First-principles data

With PBEsol, we obtain for Al₄P₂SeTe [No. 42] (pressurized to 1.5 GPa) a longest Al bond length in the first coordination shell of 2.661 Å and a volume change of -3.890 %. With r2SCAN, we obtain for AlMo₂W [No. 40] (under uniaxial strain of -1.2% in the [001] direction) a longest Al bond length in the first coordination shell of 2.787 Å and an average transverse strain of 0.352 %. Calculations on Al₄GaInN₆ [No. 8] (under uniaxial strain of -2.25% in the [100] direction) with PBEsol yield a longest Al bond length in the first coordination shell of 1.952 Å and an average transverse strain of 0.596 %. Calculations on Ag₃Al₅Cu₄ [No. 35] (pressurized to 5 GPa) with PBEsol yield a longest Al bond length in the first coordination shell of 3.157 Å and a volume change of -3.979 %. With PBEsol, we obtain for Al₃GaMg₂O₈ [No. 8] (under uniaxial strain of -0.75% in the [010] direction) a longest Al bond length in the first coordination shell of 2.060 Å and an average transverse strain of 0.285 %. Calculations on Al2In2BiAs2Sb [Pmm2] (-2% uniaxial strain along [010]) with PBE yield a longest Al bond length in the first coordination shell of 2.740 Å and an average transverse strain of 0.591 %. With PBE+D3(BJ), we obtain for AlB₃N₄ [No. 44] a longest Al bond length in the first coordination shell of 1.698 Å. With PBEsol, we obtain for Al₂GaN₄Sc [No. 6] (biaxially strained by +4.5% in the (010) plane) a longest Al bond length in the first coordination shell of 2.015 Å and an εzz (z normal to the (010) plane) of -2.596 %. With PBEsol, we obtain for AlIn₃N₃Sb [No. 25] a longest Al bond length in the first coordination shell of 1.935 Å. Calculations on AlCo₂CuO₄ [No. 12] (biaxially strained by +0.75% in the (001) plane) with PBEsol yield a longest Al bond length in the first coordination shell of 1.873 Å and an εzz (z normal to the (001) plane) of -0.746 %. With PBE, we obtain for Al₃O₆Sc [No. 8] (biaxially strained by +1% in the (100) plane) a longest Al bond length in the first coordination shell of 2.211 Å and an εzz (z normal to the (100) plane) of -0.738 %. With PBEsol, we obtain for AlGa₃O₆ [No. 8] (under uniaxial strain of +1% in the [010] direction) a longest Al bond length in the first coordination shell of 1.810 Å and an average transverse strain of -0.279 %. With PBE+D3(BJ), we obtain for AlB₂N₂P [No. 8] (uniaxial strain ∥ [001]: -1.5%, transverse dimensions constant) (remark: doubtful: the result may have an error that comes from the set-up or the analysis) a longest Al bond length in the first coordination shell of 1.861 Å. With LDA, we obtain for Pb2AlNbO6 [Pmm2] (+1.5% biaxial strain in the (001) plane) a longest Al bond length in the first coordination shell of 1.981 Å and an εzz (z normal to the (001) plane) of -1.202 %. Calculations on AlCu [No. 59] (biaxially strained by +3.6% in the (010) plane) with PBE yield a longest Al bond length in the first coordination shell of 2.980 Å and an εzz (z normal to the (010) plane) of -5.039 %. Calculations on Al₂Co₂Ti₃ [No. 12] (biaxially strained by +0.75% in the (001) plane) with PBEsol yield a longest Al bond length in the first coordination shell of 3.222 Å and an εzz (z normal to the (001) plane) of -0.827 %. With PBE, we obtain for W3Al [Immm] a longest Al bond length in the first coordination shell of 3.209 Å. With PBEsol, we obtain for AlAs₆Ga₆Sb [No. 8] (pressurized to 2 GPa) a longest Al bond length in the first coordination shell of 2.583 Å and a volume change of -2.723 %. With LDA, we obtain for AlGa₂O₆Sc [No. 8] (biaxially strained by +1.5% in the (001) plane) a longest Al bond length in the first coordination shell of 2.044 Å and an εzz (z normal to the (001) plane) of -0.929 %. Calculations on Al₂GaN₃ [No. 8] (biaxially strained by -1.5% in the (010) plane) with PBEsol yield a longest Al bond length in the first coordination shell of 1.893 Å and an εzz (z normal to the (010) plane) of 1.040 %. Calculations on Al₂Ga₂O₈Si [No. 12] (biaxially strained by -1.6% in the (001) plane) with PBE yield a longest Al bond length in the first coordination shell of 2.000 Å and an εzz (z normal to the (001) plane) of 0.997 %. With PBEsol, we obtain for Al₉Pt₂ [No. 14] (biaxially strained by +0.75% in the (001) plane) a longest Al bond length in the first coordination shell of 3.190 Å and an εzz (z normal to the (001) plane) of -0.587 %. Calculations on AlAsInN [No. 25] with PBE yield a longest Al bond length in the first coordination shell of 1.905 Å. Calculations on AlB6N7 [Fmm2] (at 1 GPa) with r2SCAN+D3(BJ) yield a longest Al bond length in the first coordination shell of 1.742 Å and a volume change of -2.482 %. Calculations on AlGa₄P₅ [No. 44] with PBE yield a longest Al bond length in the first coordination shell of 2.380 Å. With PBEsol, we obtain for Al₇Co [No. 47] (biaxially strained by +1.5% in the (001) plane) a longest Al bond length in the first coordination shell of 2.911 Å and an εzz (z normal to the (001) plane) of -1.109 %. Calculations on AlAsGa₃P₃ [No. 8] (biaxially strained by +0.8% in the (001) plane) with PBE yield a longest Al bond length in the first coordination shell of 2.467 Å and an εzz (z normal to the (001) plane) of -0.701 %. With r2SCAN, we obtain for Ru4IrCu3Al6 [Amm2] a longest Al bond length in the first coordination shell of 3.214 Å. Calculations on InGaAlSb3 [Imm2] (+2% biaxial strain in the (100) plane) with PBEsol yield a longest Al bond length in the first coordination shell of 2.713 Å and an εzz (z normal to the (100) plane) of -1.174 %. With PBEsol, we obtain for Al₅CoCu [No. 8] (biaxially strained by +0.5% in the (010) plane) a longest Al bond length in the first coordination shell of 3.070 Å and an εzz (z normal to the (010) plane) of -0.535 %. With PBE+D3(BJ), we obtain for AlB₃Ga₂N₆ [No. 38] a longest Al bond length in the first coordination shell of 1.718 Å. Calculations on Al₂GaGeSr₂ [No. 25] (biaxially strained by +0.75% in the (100) plane) with PBEsol yield a longest Al bond length in the first coordination shell of 2.530 Å and an εzz (z normal to the (100) plane) of -0.329 %.